Calculated properties

Task: estimate the r²SCAN result for KNb(BO3)2 (space group R-3m).
Answer: formation enthalpy -2.68 eV atom⁻¹

Task: estimate the HSE result for As1 Au1 K1 Rb1 (space group Pbcm).
Answer: computed Eg^dir 1.58 eV

Q: What does r2SCAN+rVV10 give for Cu2 K1 Te2 (space group I4/mmm)?
A: The magnetic moment is 0.00 μ_B/atom.

Q: What does r²SCAN give for BaCu2Te2 (space group I4/mmm) (no spin)?
A: The mass density is 6.66 g/cm^3 and the atomization energy per atom is 3.69 eV atom⁻¹.